ordered In₀.₇₅Al₀.₂₅As₀.₅Sb₀.₅ (space group Cmm2, orthorhombic), -0.5% [010] uniaxial strain; HSE06; cell volume per atom: 30.1 A^3/atom